{"formula": "ZnNaP", "sg": "P63/mmc", "xc": "HSE06", "theoretical band gap [eV]": 1.93}
{"formula": "Na2MgC2O6", "sg": "R-3m", "xc": "HSE06", "theoretical band gap [eV]": 5.51}
{"formula": "BiK3F6", "sg": "Fm-3m", "xc": "HSE06", "theoretical band gap [eV]": 5.84}
{"formula": "β-K2CO3", "xc": "DD-RSH-CAM", "theoretical band gap [eV]": 8.80}